Simulation summary

According to B3LYP-D4/C-PCM with 12 explicit outer waters, [Ba(C₂O₄)(OH)(H₂O)₆]− in water (dodecahedral, singlet, ligand bound by 1 carboxyl O; ligand, in any protonation state: oxalate) has a Ba–O(ligand carboxyl) bond distance (mean) of 2.765 Å, a d_avg(Ba–OH) of 2.795 Å, an average Ba–O distance to the coordinated water molecules of 2.877 Å, a number of solute–H···OH₂ hydrogen bonds to the outer waters of 8 and a number of hydrogen bonds donated to the solute by outer-shell water molecules of 9.